Calculated properties

| formula | symmetry | system | theory | remark | result |
|---|---|---|---|---|---|
| CdAg2GeSe2Te2 | C2, no. 5 | - | r2SCAN+SOC | doubtful: it includes the strain energy of another functional's geometry | enthalpy of formation -0.28 eV per atom |
| Cu3Ni | P4/mmm, no. 123 | - | EAM (force field) | - | relative energy vs. the I4/mmm polymorph 17.35 meV per atom |
| BaRbAs | P4/nmm, no. 129 | - | PET-OMat-S+D3(BJ) (machine-learned potential) | - | elastic constant C44 4.72 GPa; Poisson's ratio (Hill) 0.323; longitudinal acoustic velocity (polycrystalline average) 2.671 km s⁻¹; transverse elastic wave velocity in the polycrystal 1.365 km s⁻¹; Θ_D (elastic) 130.0 K |
| MgSc2In | Fm-3m | - | MS-PBEl | - | density of electronic states g(E) within roughly 0.2 eV on either side of the Fermi level 0.825 states/eV per atom; average v_F 2.637 10⁵ m/s |
| Ni4CaO8 | R-3m, no. 166 | +1.5% (0001) biaxial strain, out-of-plane dimension fixed | SevenNet-l3i5 (machine-learned potential) | without LO-TO splitting | top zone-centre optical mode 539 cm-1 |
| WTa2CN2 | Pm, no. 6 | - | HSE06 | - | density of electronic states g(E) within roughly 0.2 eV on either side of the Fermi level 0.093 states/eV per atom |
| Nb2Li2Se3S | P3m1, no. 156 | - | PBEsol | doubtful | one-third of the trace of the high-frequency dielectric tensor 12.96; isotropically averaged refractive index n(λ → ∞) 3.600 |
| HgZrTe2 | R-3m, no. 166 | - | PBEsol | - | Θ_D (elastic) 157.4 K |